Calculated properties

With rev-vdW-DF2, we obtain for the reaction CH2CNH* → CH2CN* + H* on Hf/N-terminated HfN(100) a N-H distance in the transition state (breaking bond) of 1.38 Å, a magnitude of the transition state's imaginary frequency (rigid slab) of 1034 cm-1, a net Bader charge on the adsorbate in the transition state of -1.17 e and a zero-point correction to the forward barrier of -0.19 eV.